Computed values

Q: What does HSE12 give for the Cl$_{\mathrm{S}}$ defect (site 1 of 2) in a sheet of TiS$_{2}$I$_{2}$ (1/12 substitution) (remark: doubtful: the run may have ended in a false, metastable or unconverged electronic or spin state)?
A: The CBM depth below vacuum is 4.68 eV.

Task: estimate the r²SCAN result for monoclinic Ba$_{2}$GaSnAs(010) in P2$_{1}$/m, #11 (slab thickness = 6.9 Å).
Answer: mean distance to the closest neighbouring atom 2.798 angstrom, separation of the film's two opposite outermost atomic planes 5.053 angstrom and shortest interatomic contact 2.389 angstrom

Task: estimate the sX-LDA result for monoclinic In$_{4}$AlP$_{4}$Sb(11$\bar{2}$0) in Cm, #8 (slab thickness = 8.4 Å).
Answer: ionization energy 5.41 eV

Task: estimate the r2SCAN+SOC result for the La$_{\mathrm{Au}}^{0}$ defect in monoclinic La$_{3}$Au$_{2}$Cu$_{4}$ in C2/m, #12 (pure-element reservoirs, 27-atom supercell) (remark: doubtful: it includes the strain energy of another functional's geometry).
Answer: ΔE$_{f}$ 2.49 eV

Q: What does PBEsol give for monoclinic Ba$_{3}$PtAs$_{4}$ in C2/m, #12?
A: The computed occupied-unoccupied gap is 0.000 eV.

Q: What does MS-PBEl give for the As$_{\mathrm{Ge}}$ defect in monoclinic GeSi$_{7}$ in P2/c, #13 (1/4 substitution) (remark: doubtful: it includes the strain energy of another functional's geometry)?
A: The energy of substitution is 0.55 eV.

Task: estimate the HSE06 result for orthorhombic Sr$_{3}$AsBi(100) in Pmmn, #59 (slab thickness = 7.2 Å).
Answer: computed energy gap 0.41 eV

Task: estimate the PBEsol result for the Ga$_{\mathrm{Ge}}$ defect (site 2 of 2) in tetragonal CdZnGe$_{2}$As$_{4}$ in I$\bar{4}$, #82 (1/8 substitution).
Answer: energy of substitution -0.16 eV

Q: What does optB88-vdW give for La6Sb2AsBr6 in P-31m?
A: The N(E) within ~0.4 eV of E$_{F}$ is 0.412 states/eV per atom.

Task: estimate the PBEsol result for trigonal InAl$_{3}$P$_{2}$Sb$_{2}$(11$\bar{2}$0) in P3m1, #156 (slab thickness = 6.3 Å).
Answer: ionization energy 5.13 eV

Task: estimate the HSE06 result for the (110) surface of In5S7 in C2/m (3.6 Å film).
Answer: computed energy gap 0.00 eV

Q: What does r²SCAN give for the V$_{\mathrm{Ga}}^{0}$ defect (site 1 of 3) in tetragonal Ba$_{2}$ZnIn$_{3}$Ga$_{4}$ in P$\bar{4}$m2, #115 (pure-element reservoirs, 30-atom supercell)?
A: The ΔE$_{f}$ is 0.63 eV.

Task: estimate the HSE06 result for cubic CaInF$_{6}$(001) in Fm$\bar{3}$m, #225 (slab thickness = 8.6 Å).
Answer: N(E) within ~0.2 eV of E$_{F}$ 1.874 states/eV per atom

Q: What does PET-MAD-S 1.6 (machine-learned potential) give for monoclinic Li$_{3}$MgRh$_{4}$Zn$_{4}$ in Cm, #8?
A: The transverse wave speed c$_{T}$ in a polycrystalline solid is 2.316 km s⁻¹ and the elastic Debye temperature θ$_{D}$ is 325.4 K.

Task: estimate the HSE06 result for rhombohedral Ba$_{3}$Sc$_{4}$O$_{9}$ in R$\bar{3}$m, #166.
Answer: average volume per atom 14.4 Å³ per atom

Task: estimate the HISS+SOC result for the (100) surface of Au2SnBi in Pmmn (6.6 Å film) (remark: doubtful: it includes the strain energy of another functional's geometry).
Answer: surface energy 0.63 J m⁻²

Q: What does v2-sregTM give for the (010) surface of Ti3V2C5 in C2/m (6.3 Å film)?
A: The N(E) within ~0.2 eV of E$_{F}$ is 0.305 states/eV per atom.

Task: estimate the LDA result for trigonal Y$_{2}$RhGa$_{6}$ in P$\bar{3}$, #147.
Answer: N(E) within ~0.4 eV of E$_{F}$ 0.556 states/eV per atom

Q: What does MACE-MPA-0 (machine-learned potential) give for tetragonal LaScV$_{2}$O$_{8}$ in I$\bar{4}$m2, #119?
A: The highest Gamma-point phonon wavenumber of the calculated cell is 887.2 cm^-1 and the ΔE$_{mix}$ vs. I41/amd LaVO$_{4}$ and I41/amd ScVO$_{4}$ is 52.54 meV/atom.

Task: estimate the PBEsol result for tetragonal TaIr$_{2}$Ga(100) in I4/mmm, #139 (slab thickness = 8.0 Å).
Answer: computed energy gap 0.00 eV

Q: What does PBEsol give for the Rh$_{\mathrm{Ir}}$ defect (site 1 of 3) in monoclinic MgSc$_{6}$Ir$_{5}$ in C2/m, #12 (1/10 substitution)?
A: The energy of substitution is 0.16 eV.

Task: estimate the r2SCAN+rVV10 result for monoclinic RuNi$_{4}$Al$_{5}$(110) in C2/m, #12 (slab thickness = 7.7 Å).
Answer: WF 4.68 eV

Q: What does LDA give for monoclinic Y$_{6}$BiSe$_{5}$(010) in C2/m, #12 (slab thickness = 6.1 Å) (remark: doubtful: it includes the strain energy of another functional's geometry)?
A: The surface energy is 1.14 J m⁻².

Q: What does r²SCAN give for the (0001) surface of Pt3Te8 in R-3 (3.6 Å film)?
A: The surface energy is 0.30 J m⁻².

Task: estimate the BEEF-vdW result for orthorhombic NiCu in Pmma, #51.
Answer: N(E) within ~0.4 eV of E$_{F}$ 1.438 states/eV per atom

Task: estimate the r²SCAN result for the Bi$_{\mathrm{Sn}}$ defect in monoclinic SnSi$_{4}$ in C2/m, #12 (dopant: Bi, 25%).
Answer: lattice parameter a 13.31 angstrom, cell length b 4.006 angstrom, unit-cell edge length c 9.799 angstrom, ⟨d⟩ from the doped site to its 4 NNs 2.701 angstrom and lattice volume change on a per-atom basis 0.837 %

Q: What does HISS give for trigonal BaBePH(11$\bar{2}$0) in P3m1, #156 (slab thickness = 17.9 Å)?
A: The computed energy gap is 2.39 eV.

Q: What does LDA give for monoclinic barium orthosilicate(010) in P2$_{1}$/m, #11 (slab thickness = 14.2 Å)?
A: The ionization energy is 5.58 eV.

Task: estimate the MACE-MPA-0 (machine-learned potential) result for a neutral P vacancy in CoPS in Pmn21 (24-atom cell, from the pure elements).
Answer: ΔE$_{f}$ 2.49 eV

Q: What does PBEsol give for the V$_{\mathrm{Cs}}^{0}$ defect in rhombohedral Cs$_{3}$PS$_{3}$ in R3m, #160 (28-atom host supercell) (remark: doubtful: the cell isn't fully relaxed)?
A: The total magnetic moment per cell is 1 μ_B and the maximum spin magnetic moment on a single atom is 0.087 μ_B.

Task: estimate the vdW-DF-C09 result for tetragonal Pd$_{8}$Si in I4/mmm, #139.
Answer: N(E) within ~0.4 eV of E$_{F}$ 0.999 states/eV per atom

Q: What does PBEsol give for orthorhombic Ca$_{2}$MgNi$_{2}$O$_{6}$ in Amm2, #38?
A: The average volume per atom is 11.0 Å³ per atom.